First-principles data

formula; symmetry; theory; remark; result
HgCeRbO3; #2; r²SCAN; -; magnetization M 0.0 μ_B/atom
Cu3Se2O6F2; #12; r²SCAN+U+rVV10; not an altermagnet; "maximum spin polarization of the current over all directions 0.00 %; maximum altermagnetic spin splitting 0.00 eV; mean altermagnetic band splitting 0.000 eV"